{"formula": "Cu2AlBS4", "sg": "#31", "xc": "hybrid DFT (HSE06)", "calculated Eg [eV]": 2.72}
{"formula": "Ca2Mg3ZnP4", "sg": "Pm", "xc": "r2SCANh", "calculated Eg [eV]": 2.06}
{"formula": "MgCdS2", "sg": "I-42d", "xc": "hybrid DFT (HSE06)", "calculated Eg [eV]": 3.27}
{"formula": "TiMoAs2", "sg": "#11", "xc": "DFT (r2SCAN)", "calculated Eg [eV]": 0.00}